Calculated properties

Compound  Theory  Remark  0 K thermochemical limit for the reaction [eV]
gas-phase dissociative electron attachment e⁻ + GaMe2(NEtMe) → GaMe(NEtMe) + CH3⁻  ωB97M-V//ωB97X-D3(BJ)  not checked against measurements  3.25